DFT results

At the DFT (r2SCAN) level, Fe₅Co₄Ga intermetallic (P6₃/mmc, No. 194) shows a ρ of 8.05 g/cm3, an E_hull (compound itself excluded from the hull) of 156 meV per atom, a cohesive energy per atom of 4.56 eV/atom and a DOS at E_F of 0.45 per eV per atom.

According to DFT (PBE), the holmium scandium sulfide HoScS₂ (R3̄m, No. 166) has an enthalpy of formation of -1.9 eV/atom.

According to DFT (r2SCAN), LaCrOSe₂ (Pnma, No. 62) has a ρ of 6.21 g/cm3, an E_hull (compound itself excluded from the hull) of -36 meV per atom and a cohesive energy per atom of 5.23 eV/atom.

According to r²SCAN+U+rVV10, thallium iron trichloride (C2/c, No. 15) has an enthalpy of formation of -1.2 eV/atom.

At the DFT (r2SCAN) level, the barium cobalt oxide BaCo₂O₄ (Ama2, No. 40) shows a ρ of 4.96 g/cm3, an E_hull (compound itself excluded from the hull) of 72 meV per atom and a cohesive energy per atom of 5.03 eV/atom.

According to DFT (r2SCAN), the copper zirconium chloride Cu₂ZrCl₆ (P3̄, No. 147) has a ρ of 3.31 g/cm3 and a cohesive energy per atom of 3.78 eV/atom.

According to hybrid DFT (HSE06), the thallium mercury chloride Tl₂HgCl₄ (P4/mmm, No. 123) has a computed lowest direct bandgap of 2.53 eV.

According to DFT (r2SCAN), the rubidium calcium osmium oxide RbCaOsO₄ (P4/nmm, No. 129) has a magnetic moment of 0.0 μB/atom.

According to DFT (r2SCAN), V₃Al intermetallic (Fm3̄m, No. 225) has a magnetic moment of 0.0 μB/atom.

According to hybrid DFT (HSE06), the lithium bismuth sulfide Li₅BiS₄ (R3̄m, No. 166) has a computed band-gap energy of 2.1 eV.

According to PBE0, the sodium magnesium aluminum fluoride NaMgAlF₆ (P321, No. 150) has a mean atomic volume of 11 Å³/atom.

At the r²SCAN+rVV10 level, the scandium tin niobium oxide ScSn₂NbO₆ (R3, No. 146) shows a mean atomic volume of 16 Å³/atom.

According to hybrid DFT (HSE06), the rubidium barium copper carbide RbBaCuC₄ (I4mm, No. 107) has a mean atomic volume of 25 Å³/atom.

According to r²SCANh, BaSrScOsO₆ (F4̄3m, No. 216) has a ρ of 7.03 g/cm3.

According to PBEsol+DMFT at 600 K, the lithium ruthenium oxide LiRuO₃ (R32, No. 155) (double counting: following, kelvin: 600) has a minimum of the magnetic-ion character at the VBM and at the CBM (DMFT, 0 if gapless or if the gap is set by a wide band) of 0.0 %.

According to DFT (PBE), the cesium potassium lanthanum fluoride Cs₂KLaF₆ (Fm3̄m, No. 225) has a ρ of 3.85 g/cm3, an E_hull (compound itself excluded from the hull) of -4 meV per atom and a cohesive energy per atom of 4.64 eV/atom.

According to hybrid DFT (HSE06), the rubidium radium niobium oxide RbRa₂Nb₃O₁₀ (P1, No. 1) has a computed lowest direct bandgap of 4.11 eV and a ρ of 6.73 g/cm3.

According to r²SCAN+U, the strontium chromium fluoride SrCrF₄ (I4/mcm, No. 140) (remark: the magnetic order is undecided) has a magnetic moment of 0.7 μB/atom.

According to a study of an altermagnet's splitting in HSE06 (with r²SCAN+rVV10's k-mesh correction), TiCl₂F (P4₂/mmc, No. 131) has a HSE06 mean altermagnetic band splitting of 0.102 eV.

At the vdW-DF2 level, niobium oxide dichloride (C2, No. 5) shows an enthalpy of formation of -2.1 eV/atom. Experiment gives NbOCl2 (C2) a formation enthalpy of -185.1 kcal/mol (298 K).

According to DD-r²SCANH, Na₅VO₄F₂ (P2₁/c, No. 14) has a computed band-gap energy of 8.5 eV.

At the hybrid DFT (HSE06) level, the lithium cadmium iodide LiCdI₃ (R3m, No. 160) shows a computed lowest direct bandgap of 3.01 eV.

At the DFT (r2SCAN) level, Pd₅Ag₂ZnSn₂ intermetallic (I4/m, No. 87) shows a ρ of 10.77 g/cm3, an E_hull (compound itself excluded from the hull) of 30 meV per atom, a cohesive energy per atom of 3.83 eV/atom and a DOS at E_F of 0.37 per eV per atom.

According to DFT (r2SCAN), Sc₃V₂Pt₃ intermetallic (P6₃/mcm, No. 193) has a magnetic moment of 0.0 μB/atom.

According to r²SCAN+D3, CaZrS3 (R3c) has a magnetic moment of 0.0 μB/atom.

According to r²SCAN+rVV10, manganese sulfide (P4/nmm, No. 129) has a highest magnetic moment on any atom of 3.99 μ_B, a saturation magnetisation μ_0M_s of 0.00 T and a FM stabilisation energy against the most favourable competing order of -373.5 meV per magnetic atom. As measured, MnS (α, Fm-3m) has an ordered moment of 5 μB (for Mn, low temperature, neutron diffraction).

At the DFT (r2SCAN) level, Sr₃Au intermetallic (R3̄, No. 148) shows a mean atomic volume of 46 Å³/atom.

According to DD-r²SCANH with spin-orbit coupling, gallium(III) sulfide (R3m, No. 160) has a computed band-gap energy of 3.1 eV. In the lab, Ga2S3 (α) shows an optical gap of 3.42 eV (77 K).

According to hybrid DFT (HSE06), the cesium indium gallium fluoride Cs₂InGaF₆ (Fm3̄m, No. 225) has a computed lowest direct bandgap of 5.20 eV.

At the DFT (r2SCAN) level, LiIr2Hg3In6 (P6/mmm) shows a magnetic moment of 0.0 μB/atom.

According to r²SCAN+rVV10, Ba₂P₂TeS₅ (P1̄, No. 2) has a mean atomic volume of 27 Å³/atom.

According to DFT (PBE), the protactinium uranium nitride Pa₃UN₆ (P3m1, No. 156) has a mean atomic volume of 14 Å³/atom.